Compound  Symmetry  System  Method  Result
In2PN  P-4m2, No. 115  -  LDA  volume 19.7 Å³ per atom
vacancy-ordered double perovskite HfCs2I6  -  +3% biaxial strain parallel to (110)  PBEsol  calculated band gap 2.01 eV
RuCoPtAl3  P4mm  -  PET-OMat-S (machine-learned potential)  volume 13.3 Å³ per atom
K2ClF  P4/mmm, No. 123  -  LDA  lowest optical phonon at the zone centre (negative if imaginary) -81.39 cm⁻¹